## Mg3ZnSe4 [R-3m, #166], +4.5% shear, axes [0001] and [1-100]
PBEsol results
mean distance to the nearest neighbour: 2.659 Å
shortest distance from Zn to its first shell of neighbours: 2.614 Å
longest distance from Zn to its first shell of neighbours: 2.754 Å

## Pb2SSe [P4/mmm, #123], +3% [001] uniaxial strain, lateral dimensions fixed
PBEsol results
mean distance to the nearest neighbour: 3.003 Å
shortest distance from S to its first shell of neighbours: 3.003 Å
longest distance from S to its first shell of neighbours: 3.091 Å